First-principles data

Crystal; Case; Functional; Remark; Result
polar orthorhombic (Pca21) HfO2 with Mo on 6.25% of the cation sites and compensating vacancies on 3.12% of the cation sites; stress-free, one quasi-random Hf29Mo2O64 cell, uniform polarization reversal through the tetragonal structure; DFT-LDA; "the same calculation in r2SCAN+rVV10 missed its lab check; the tetragonal structure is distorted; real films switch at far lower fields"; "ideal coercive field from the steepest point of the switching energy profile, forward 21.7 MV/cm; backward-switching intrinsic E_c, from the steepest gradient of the energy–polarization path 13.6 MV/cm"
a-InGaO (In:Ga = 3:1); In atom (bonded to 6 O at 2.09 to 2.30 Å), defect-free, melt-quenched sample 1; r2SCAN meta-GGA; "such values missed their lab check, which had only other elements; a learned potential made the glass"; "¹¹⁵In quadrupole coupling C_Q (eQV_zz/h) 122 MHz; asymmetry η_Q of the quadrupole coupling tensor 0.32"
InGaZnO₄ quenched into the amorphous state at 270 K ps⁻¹; "O atom (bonded to 2 In, 1 Ga and 1 Zn; 2.97 Å from the defect) at an O vacancy holding one H (charge +1; as H on metal; the missing O was bonded to 2 In and 2 Zn; nearest metals Zn at 2.0 Å, Zn at 2.0 Å, In at 2.1 Å, Zn at 3.2 Å and Ga at 3.3 Å)"; r2SCAN meta-GGA; "such values missed their lab check; a learned potential made the glass; includes a lasting rearrangement of the glass"; "¹⁷O quadrupolar coupling constant C_Q 3.11 MHz; asymmetry η_Q of the quadrupole coupling tensor 0.47"
the gas-phase dissociative electron attachment e⁻ + MoMeF3 → MoF3⁻ + CH3; -; CCSD(T)//ωB97X-D3(BJ); "not checked against measurements; a ground state's spin is unsure"; thermodynamic threshold energy at 0 K 0.97 eV